crystal, system, theory, remark, C-H separation at the saddle point for the dissociating bond [Å], modulus of the imaginary harmonic frequency of the transition structure on a rigid slab [cm-1], net QTAIM charge on the adsorbate in the transition state [e], ZPE difference between transition state and initial state [eV]
*HCOOH → *COOH + *H on Ir(111) predosed with chlorine to 7.8 atoms nm⁻², 1.03 nm² surface supercell, rev-vdW-DF2, "the layer rearranges into a higher form than its reference, and a lower one may exist; the search may have missed a lower arrangement of the layer", 1.19, 114, 0.01, -0.07
reaction MoHCp(CO)3* → MoH(cyclo[CCHCHCHCH])(CO)3* + H* on Mo(110) precovered with 1.7 (Cp) per nm², 1.75 nm² surface supercell, rev-vdW-DF2, "the barrier may be too high, as the path starts above the reactants' lowest state", 1.58, 829, -2.80, -0.16